DFT results

* CoAuIn3 [P3m1], at 3 GPa: HSE06 density of states within about 0.2 eV of the Fermi energy 0.255 states/eV per atom
* LaO$_{6}$SrTi$_{2}$ [I$\bar{4}$2m]: r2SCAN+rVV10 density of states within about 0.2 eV of the Fermi energy 0.279 states/eV per atom
* C$_{4}$MoTi$_{4}$W [Pm], (001) plane strained biaxially by +1.5%, remaining dimensions unchanged: r2SCAN+rVV10 density of states within about 0.2 eV of the Fermi energy 0.303 states/eV per atom
* TiCo2Ge [Fm-3m]: MS1 density of states within about 0.2 eV of the Fermi energy 0.209 states/eV per atom, mean carrier speed at the Fermi energy 4.560 10⁵ m/s, spin polarization near the Fermi level 100 %, maximum local spin moment 1.149 μB
* AlO$_{3}$Sr [Pm$\bar{3}$m], sheared by +1.5% between the [110] and [001] axes: GGA-PBEsol density of states within about 0.2 eV of the Fermi energy 0.765 states/eV per atom, energy relative to the unstrained structure 0.475 meV/atom, shear stress 0.993 GPa
* Au$_{2}$GaInZn [P3m1]: r²SCAN density of states within about 0.2 eV of the Fermi energy 0.314 states/eV per atom
* GeLa$_{2}$Zn$_{3}$ [Pmm2]: r²SCAN density of states within about 0.2 eV of the Fermi energy 0.836 states/eV per atom, ħω_p (directional average) 3.072 eV, bulk resistivity × MFP, directional mean 18.17 10⁻¹⁶ Ω m²
* Ba$_{3}$InO [Pm$\bar{3}$m], biaxial ε$_{∥}$ = +2%, (001) plane: BLYP density of states within about 0.2 eV of the Fermi energy 0.963 states/eV per atom, energy relative to the unstrained structure 3.143 meV/atom, average of the two in-plane principal stresses (tension taken as positive) 0.705 GPa
* AgO$_{2}$Sr [P4/mmm]: LDA density of states within about 0.2 eV of the Fermi energy 0.154 states/eV per atom, mean carrier speed at the Fermi energy 8.227 10⁵ m/s, Voigt–Reuss–Hill shear modulus 59.33 GPa, Young's modulus (Voigt–Reuss–Hill average) 152.9 GPa, C$_{11}$ 323.5 GPa, C$_{12}$ 129.2 GPa
* Al$_{2}$NP [P$\bar{4}$m2], -2.4% axial strain in the [100] direction: LDA (remark: doubtful: the average over energy may be far from the value at the Fermi level itself, and can even change the other way) density of states within about 0.2 eV of the Fermi energy 0.130 states/eV per atom
* ordered Hf$_{0.5}$Ti$_{0.5}$Te$_{2}$ [P2/m], pressurized to 4.5 GPa: r2SCAN+D3(BJ) density of states within about 0.2 eV of the Fermi energy 0.321 states/eV per atom
* Ni$_{2}$RhTa [P4/mmm]: r²SCAN density of states within about 0.2 eV of the Fermi energy 0.284 states/eV per atom, mean carrier speed at the Fermi energy 2.897 10⁵ m/s, Voigt–Reuss–Hill shear modulus 122.3 GPa, Young's modulus (Voigt–Reuss–Hill average) 316.1 GPa, C$_{11}$ 382.3 GPa, C$_{12}$ 215.8 GPa
* S$_{3}$Se$_{3}$Sn$_{2}$V [R3]: rev-vdW-DF2 density of states within about 0.2 eV of the Fermi energy 0.300 states/eV per atom
* In$_{2}$S$_{3}$Sb$_{2}$Te$_{3}$ [R$\bar{3}$m], lattice parameters set to Bi$_{2}$Sb$_{2}$S$_{3}$Te$_{3}$ values: r2SCAN+rVV10 (remark: doubtful) density of states within about 0.2 eV of the Fermi energy 0.291 states/eV per atom
* GePb$_{5}$Sn$_{2}$ [Cmm2], (001) plane strained biaxially by +3%, remaining dimensions unchanged: MS-PBEl density of states within about 0.2 eV of the Fermi energy 0.254 states/eV per atom
* Al$_{4}$GaInPd$_{4}$ [C2/m], pressurized to 9 GPa: MS-PBEl density of states within about 0.2 eV of the Fermi energy 0.239 states/eV per atom
* Zr2VAl3 [R-3m], +2.4% uniaxial strain along [0001]: GGA-PBEsol density of states within about 0.2 eV of the Fermi energy 0.989 states/eV per atom, spin polarization near the Fermi level -3.38 %, maximum local spin moment 0.352 μB, energy relative to the unstrained structure 5.929 meV/atom, tension-positive uniaxial stress 4.693 GPa
* C$_{2}$W [R$\bar{3}$m], lattice parameters set to WB$_{2}$ values: BEEF-vdW density of states within about 0.2 eV of the Fermi energy 0.401 states/eV per atom
* Sc$_{2}$Se [P4/nmm]: GGA-PBEsol density of states within about 0.2 eV of the Fermi energy 0.871 states/eV per atom
* Cu$_{2}$InPd [P4/mmm]: SCAN density of states within about 0.2 eV of the Fermi energy 0.369 states/eV per atom, mean carrier speed at the Fermi energy 7.584 10⁵ m/s
* NbRu$_{3}$Si$_{4}$ [R3], lattice parameters set to NbCo$_{3}$Si$_{4}$ values: LDA density of states within about 0.2 eV of the Fermi energy 0.490 states/eV per atom
* As$_{2}$GaSb [R$\bar{3}$m], lattice parameters set to GaAlAs$_{2}$ values: GGA-PBEsol density of states within about 0.2 eV of the Fermi energy 0.289 states/eV per atom, mean carrier speed at the Fermi energy 13.38 10⁵ m/s, ħω_p (directional average) 9.130 eV, in-plane Drude plasma frequency 8.959 eV, Drude plasma energy ħω_p along the c axis 9.464 eV, bulk resistivity × MFP, directional mean 8.821 10⁻¹⁶ Ω m²
* Pt2Mo-type Ni$_{2}$V [Immm], biaxial ε$_{∥}$ = -1.6%, (010) plane: AM05 density of states within about 0.2 eV of the Fermi energy 0.841 states/eV per atom, mean carrier speed at the Fermi energy 3.638 10⁵ m/s
* β1-AlCu$_{3}$ [Fm$\bar{3}$m]: r²SCAN density of states within about 0.2 eV of the Fermi energy 0.254 states/eV per atom, mean carrier speed at the Fermi energy 12.33 10⁵ m/s